First-principles data

Within r2SCAN+rVV10, Na4GaI2Cl3 [Cm] is found to have an E_mix (ref. Na4GaI5 and Na4GaCl5, both C2/m) of 29.40 meV per atom.